Calculated properties

Calculations on the point defect V_{Pt} (q = 0) in MgPt4Pd4 (I4/mmm, no. 139) (27 atoms/cell) with r2SCAN yield a density of states within about 0.4 eV of the Fermi level of 1.003 states/eV per atom.